- ScInS3 [I41md]: r2SCAN binding energy of a hydrogen-like donor 34.1 meV, orbital radius of a hydrogen-like donor 16.1 Å, static permittivity that screens a point charge 13.1